First-principles data

- N5TaTi2W2 (No. 156), neutral vacancy on the tantalum sublattice (VTa), 40-atom cell, from the pure elements: r2SCAN formation enthalpy 2.3 eV
- Ag5Cu2 (No. 12): EAM (force field) minimum optical phonon frequency ω_min at the Γ point (imaginary modes negative) 67.28 cm⁻¹
- As2BaIrMn (No. 119), neutral manganese-on-iridium antisite defect (MnIr), 25-atom cell: PBEsol (remark: not the ground state; doubtful) electronic density of states near the Fermi level (within about 0.4 eV) 0.645 states/eV per atom, electron spin polarization in an energy window around EF -16.12 %, total spin magnetic moment of the cell 10.08 μ_B, highest spin magnetic moment among all atomic sites 2.713 μ_B
- As4Be4GeP2Sb2Si3 (No. 1): SOGGA11 (remark: doubtful: it includes the strain energy of another functional's geometry) excess enthalpy over a mechanical mixture of P1 Be2Ge2PSbAs2 and P1 Be2Si2PSbAs2 -2.034 meV per atom